First-principles data

Q: What does harmonic transition-state theory on rev-vdW-DF2 give for the reaction HCOOH* → CHOH* + O* on Mo(111) (remark: this method missed its lab check on barriers)?
A: The log10 k_fwd (s⁻¹) at 200 °C is 5.8, the log10 k_fwd (s⁻¹) at 300 °C is 7.1, the log10 k_fwd (s⁻¹) at 400 °C is 8.0, the 300 °C reverse rate constant per site at unit coverages, log10(k/s⁻¹) is 2.1 and the reactive sticking coefficient at 300 °C (log10) is 0.0.

Q: What does harmonic transition-state theory on r2SCAN+rVV10//rev-vdW-DF2 give for the reaction Rh(Cp)* + O* → Rh(cyclo[CCHCHCHCH])* + OH* on Rh(111) (remark: the same calculation in rev-vdW-DF2 missed its lab check on barriers; the slab's lower magnetic state isn't used)?
A: The log10 of the forward rate constant in s⁻¹ at 200 °C, per site at unit coverages is -3.2, the log10 of the forward rate constant in s⁻¹ at 300 °C, per site at unit coverages is -0.5, the log10 of the forward rate constant in s⁻¹ at 400 °C, per site at unit coverages is 1.5 and the 300 °C reverse rate constant per site at unit coverages, log10(k/s⁻¹) is 0.4.

Task: estimate the harmonic transition-state theory on optB88-vdW//rev-vdW-DF2 result for the carbon-depositing step CCCCC* → CCCC* + C* on the (0001) face of ruthenium (remark: the same calculation in rev-vdW-DF2 missed its lab check on barriers).
Answer: log10 k_fwd (s⁻¹) at 200 °C 2.0, log10 k_fwd (s⁻¹) at 300 °C 3.9, log10 k_fwd (s⁻¹) at 400 °C 5.2 and 300 °C reverse rate constant per site at unit coverages, log10(k/s⁻¹) 2.0